Calculated properties

crystal & space group & system & method & remark & result \\
\hline
Ge(111) with top-site H termination (one H per top Ge atom) and 2.4 Br per nm² substituted for H & - & 1.25 nm^2 surface supercell & r2SCAN+rVV10 & from a provisional projection & bond-averaged Br-Ge ICOHP for added Br atoms with Ge coordination number 1 -5.38 eV; ICOBI bond index of the Br–Ge bonds, averaged over added Br with Ge coordination number 1 0.87 \\
oxygen interstitial close to the amorphous SiO2/amorphous InGaZnO4 interface & - & z = 3.7 Å into a-InGaZnO4 (z = 0 at interface 1), nearest bonded atoms 1 O at q = +2, 2 Ga and 1 In at q = -2 & HISS & one site in one model; a metastable level in HSE06; the glass itself may hold the carrier; the defect moves or rebonds away from this site; its depth differs with its charge; the same calculation in HSE06 missed its lab check & ε(0/-1) − E_VBM, a-InGaZnO4 2.83 eV \\
C & Fd-3m & Be on C's site next to a vacancy of C, net spin 1 μB at charge +1 and 0 μB at charge 0 & DD-r2SCAN & such barriers missed their lab check, and real ones can be far lower & classical barrier for hole capture at charge state 0 (configuration-coordinate diagram) 0.00 eV; nonradiative hole capture barrier in the Marcus approximation, charge state 0 before capture 0.00 eV \\
bare bixbyite Y2O3(111) & - & surface O atom (bonded to 3 Y, and to Mo of the adsorbate; 0.4 Å above the adsorbate-free surface's top heavy atom) beside reacted MoF6 (split into F5Mo (on O and Y) and F (on Y)), coverage 0.52 per nm² & r2SCAN+rVV10 & other products may be lower & minimum bond distance r_min(O–Y) 2.47 angstrom; longest O–Y bond 2.81 angstrom; interatomic distance of the O-Mo bond (substrate to adsorbate) 1.78 angstrom \\
the reaction Ni(CH3N(CH3)CH2C(CH3)O)(dmap)* → Ni(dmap)* + CH3N(CH3)CH2C(CH3)O* on Ni/Si-terminated NiSi(010) (axes b < a < c) & - & dmap: 1-dimethylamino-2-propoxide & harmonic transition-state theory on r2SCAN+rVV10//rev-vdW-DF2 & the same calculation in rev-vdW-DF2 missed its lab check on barriers; the saddle has no imaginary mode on a rigid slab; the surface itself rearranges; an earlier saddle may be higher & log₁₀ of the forward rate constant k_f (s⁻¹) at 200 °C 9.1; log₁₀ of the forward rate constant k_f (s⁻¹) at 300 °C 10.0; log₁₀ of the forward rate constant k_f (s⁻¹) at 400 °C 10.6; log10 of the reverse rate coefficient in s⁻¹ per surface site at 300 °C, for unit coverages of the reacting species -10.8 \\
Be at the coincidence boundary between Mo (001) and TiN (001) & - & one impurity atom per 0.79 nm², near-coincidence match of 8:9 surface cells, in-plane rotation 45°, misfit accommodated by straining TiN -0.7% and -0.7% & DFT-r2SCAN & not checked against measurements; an idealized interface, with no sites tried inside the TiN & ΔE_seg (free surface) for a solute moving from a bulk Mo substitutional site onto the TiN fracture surface, negative if bound 1.16 eV \\
La-substituted Pbca ZrO2 (antipolar orthorhombic), La/(all cations) = 6.25%, compensating O vacancy site fraction = 1.56% & - & epitaxially strained to the (001) plane of the polar phase at +1% biaxial strain, in its own lowest-energy orientation, single Zr30La2O63 SQS & DFT (LDA) & not checked against measurements & energy difference from the polar Pca2_1 film, E − E_film(Pca2_1) -10.5 meV per formula unit \\
rutile TiO2 & P42/mnm & F on O's site next to F on O's site, charge +1, spin 1/2, about C1 symmetry, nucleus: O with 3 Ti at 1.90 to 2.03 Å, 2.03 Å from the atom with the most spin & DFT-HSE06 & this charge is never the stable one & ¹⁷O hyperfine coupling (A_xx + A_yy + A_zz)/3 5.59 MHz; axial component of the ¹⁷O hyperfine tensor, (A∥ − A_iso)/2 -2.18 MHz; quadrupolar coupling constant χ of oxygen-17 1.37 MHz; electric field gradient asymmetry parameter 0.72; net spin within the atom's Voronoi cell 0.013 electrons; site-projected net spin of s character (PAW sphere) -0.001 electrons \\
ZnO in the NaCl (B1) structure with 8.33% indium on the metal sites and compensating metal vacancies on 4.17% of them & - & fully relaxed, single Zn42In4O48 SQS & DFT-r2SCAN & not checked against measurements & lattice constant a 4.302 angstrom \\
rutile GeO2 & - & substitutional Sc impurity at the Ge site (ScGe), minimum-energy configuration at every charge state & DFT-HSE06 & the supercell may bias an open shell's anisotropy; not checked against measurements & dE_f/dε for biaxial strain in the (001) plane, tension positive, q = 0 -160 meV/%; strain coefficient of the formation energy for uniaxial stress along [100], tension positive, charge state q = 0 -44 meV/% \\
ZnSe & F-43m & As on Se's site at the Se core of the 30° Shockley partial, Burgers vector 1/6⟨112⟩, line along ⟨110⟩, glide plane (111), lowest core structure found, one defect per 16.0 Å of line & HSE06 on r2SCAN geometries & not checked against measurements & thermodynamically stable defect charge state at the core, midgap Fermi level 1 e; most stable charge state in the bulk with the Fermi level at mid-gap -1 e; Fermi level above the bulk VBM at which the defect in the bulk changes between charge states 0 and -1 0.53 eV \\
monoclinic HfO2 & P21/c & vacancy of O next to interstitial H, on the O site with 4 Hf neighbours at a mean 2.20 Å, net spin 1 μB at charge 0 and 0 μB at charge -1, in a metastable form at charge 0 & HISS & one charge is never the lowest (negative U); such values missed their lab check & relaxation energy in charge state 0, from the equilibrium geometry of charge state -1 1.73 eV; relaxation energy in charge state -1, from the equilibrium geometry of charge state 0 1.30 eV \\
pristine Pt(111) & - & surface Pt atom (bonded to H and 9 Pt; level with the adsorbate-free surface's top heavy atom; one of 3 alike) beside the adsorbed product of the step SiH4 → SiH3* + H*, adsorption density 0.94 nm⁻² & r2SCAN on r2SCAN+rVV10 geometries & the program warned about the relaxation's electronic state; the product may have lower forms & atoms-in-molecules (AIM) charge on Pt in the ground state -0.02 e; final-state partial charge on Pt from Bader analysis, including the charge of the core hole 0.04 e \\
solid Hf(hmds)2(NMe2)Cl & - & molecular solid, space group: P21/c, formula units per primitive cell: 8, packing: hypothetical, from the Zr analog & rev-vdW-DF2 & - & Hf-Cl bond length (avg.) 2.404 angstrom; Hf-N bond length (avg.) 2.040 angstrom; intermolecular d_min(H···H) 2.14 angstrom; minimum intermolecular Cl–H distance 2.81 angstrom; intermolecular d_min(C···C) 3.40 angstrom \\
hydroxylated monoclinic ZrO2(001), with 7.5 bridging OH per nm², after replacing 5.6 OH per nm² by Br & - & reaction OH(surface) + HBr(g) → Br(surface) + H2O(g), 1.07 nm² cell & (RPA+rSE)@PBEsol//r2SCAN+rVV10 & not checked against measurements; rSE may overbind here & average reaction energy from zero to this coverage 0.07 eV \\
amorphous InGaZnO4 with 6.9 OH per nm² & - & band of the antisymmetric Si-Cl stretch of Cl bonded to Si (2 modes per cell) at the reacting site after the step O-Si(SiCl3)Cl2* + H2O → O-Si(SiCl3)Cl(OH)* + HCl (earlier: Si2Cl6 binds at O-H and loses Cl as HCl; SiCl3 = trichlorosilyl), 1.2 nm² cell & DFT-PBEsol & such values missed their lab check in r2SCAN+rVV10; one small patch, and a learned potential made the glass; another conformer than in r2SCAN+rVV10; the product may have lower forms & intensity-weighted band centre (harmonic) 575 cm-1 \\